Task: estimate the transition-state theory on r2SCAN+rVV10 result for the reaction [C5H7O2]* + HfCl4 → Cl* + [C5H7O2]HfCl3* at a full inhibitor layer of acetylacetone (enol) (bound by Hacac → C5H7O2* + ½ H2; 3.4 per nm²), less one molecule per cell, on TiN (100), bare (1.78 nm² slab cell, gas phase at 10 Pa) (remark: not checked against measurements; from a constrained structure, not a true saddle; in the adsorbed product the ligand only bridges to the surface; the product can fall back, so it assumes a further step that takes 1 s; the top may be a constrained point on the way into the layer; with estimated vibrations).
Answer: log10 of net reaction events per site per second at 150 °C, disregarding competing reactions 4.1, log10 of net reaction events per site per second at 250 °C, disregarding competing reactions 1.8 and log10 of net reaction events per site per second at 350 °C, disregarding competing reactions -0.6